First-principles data

Ba2HOAt (space group C2/m) (at 600 K) was studied in r2SCAN+rVV10, where its median speed (heat carriers along the best direction) equals 1.2 km/s and its median lifetime (heat carriers along the best direction) equals 2.5 ps. SnZnCu2Te2Se2 (space group C2) (at 300 K) was studied in r2SCAN+rVV10, where its cubic forces at classical thermal displacements percent of harmonic equals 23, its four phonon percent of heat carrying phonons scattering equals 15 and its tunnelling percent of conductivity equals 1. Sr2Cu2Zn (space group Immm) was studied in DFT-r2SCAN, where its resistivity at 300 K (a) equals 17 μΩ cm, its resistivity at 300 K (b) equals 32 μΩ cm and its resistivity at 300 K (c) equals 53 μΩ cm. Within HSE06 with spin–orbit coupling, negative charge carriers (e⁻) in SnHgS (space group Cmcm) is found to have a Seebeck coefficient at 300 K (doping 1e+18 per cm³) of -16 μV/K, a Seebeck coefficient at 300 K (doping 1e+19 per cm³) of -17 μV/K, a Seebeck coefficient at 300 K (doping 1e+20 per cm³) of -21 μV/K and a Seebeck coefficient at 300 K (doping 1e+21 per cm³) of -11 μV/K.